Simulation summary

[HSE12s] tetragonal ordered CdS0.2Te0.8(1 0 0) (I-4m2), 9.0 Å thin film: theoretical bandgap = 2.05 eV